Computed values

We ran Boltzmann equation in r2SCAN+rVV10 on triclinic Tl₂GeS₃ [P1̄] (remark: relaxed again to a volume 10% smaller than its try's) and found that its average relative linewidth ⟨Γ/ω⟩ at room temperature from the r2SCAN phonon Boltzmann equation is 8.04 %.

When orthorhombic DyAlO₃ (dysprosium aluminate) [Pnma] is calculated with r2SCAN+rVV10, the volume is 10.1 A^3/atom.

We ran r²SCAN on rhombohedral MoCa₃O₆ [R3̄] and found that its r2SCAN phonon thermal conductivity in the a direction at room temperature from Boltzmann transport theory is 6.75 W/m-K, its phonon thermal conductivity along b at room temperature from r²SCAN Boltzmann transport calculations is 6.75 W/m-K, its c-axis phonon thermal conductivity κ_ph at room temperature (Boltzmann transport equation, r²SCAN meta-GGA) is 6.00 W/m-K, its phonon MFP at 50% of cumulative κ_L at room temperature from the Boltzmann transport equation with r2SCAN is 47.9 nm, its lattice contribution to the thermal conductivity at room temperature (directional average, single isotope per element, r2SCAN + BTE) is 6.56 W/m-K and its proportion of heat-carrying phonon scattering due to four-phonon interactions in an r2SCAN BTE calculation at room temperature is 3.3 %.

We ran r2SCAN+rVV10 on the tetragonal In₃BiTe₂ (211) surface [I4/mmm] and found that its work function φ is 4.43 eV.